[GGA-PBEsol] HfTiN2 (P4/mmm), (110) surface, 11.1 Å film (remark: doubtful: it includes the strain energy of another functional's geometry): specific surface energy = 1.6 J/m²
[r²SCAN+SOC] (010)-oriented IrPtGeSi surface (Pmc21), film thickness 12.2 Å (remark: doubtful: it includes the strain energy of another functional's geometry): specific surface energy = 2.1 J/m²
[EAM (force field)] (001)-oriented TaW6 surface (C2/m), film thickness 21.0 Å: specific surface energy = 3.0 J/m²
[GGA-PBE] (11-20)-oriented WC-type NbN surface, film thickness 13.3 Å: specific surface energy = 2.8 J/m²
[GGA-PBE] CuAuSn (I4/mmm), (001) surface, 19.2 Å film: specific surface energy = 0.6 J/m²
[PBE+D3] orthorhombic Cu2GeSe3 (Imm2), (100) surface, 8.0 Å film (remark: doubtful: it includes the strain energy of another functional's geometry): specific surface energy = 0.6 J/m²
[GGA-PBEsol] (001)-oriented β-SnTe surface, film thickness 6.3 Å: specific surface energy = 0.2 J/m²
[WC] (11-20)-oriented Sn2GeSeTe2 surface (P3m1), film thickness 6.4 Å (remark: doubtful: it includes the strain energy of another functional's geometry): specific surface energy = 0.5 J/m²